## BaSrCd2Hg2 [#44]
HSE06 results
remark: doubtful: it includes the strain energy of another functional's geometry
formation energy from the elements: -0.4 eV/atom

## Cd5Sn3S8 [#25]
SCAN results
remark: doubtful: it includes the strain energy of another functional's geometry
formation energy from the elements: -0.6 eV/atom

## CaMnCl4 [#10]
BEEF-vdW results
remark: doubtful: it includes the strain energy of another functional's geometry
formation energy from the elements: -1.9 eV/atom

## MgZn3SeTe3 [#8]
PET-OMAD-S (machine-learned potential) results
formation energy from the elements: -0.6 eV/atom

## YZrGe [P4/nmm]
r2SCAN results
formation energy from the elements: -0.8 eV/atom

## Hg3ZnS4 [#8]
r2SCAN results
formation energy from the elements: -0.4 eV/atom

## Mg2Sc2Co [#139]
PBEsol results
formation energy from the elements: -0.2 eV/atom

## Ti6Si2C [#189]
HSE06 results
remark: doubtful: it includes the strain energy of another functional's geometry
formation energy from the elements: -0.7 eV/atom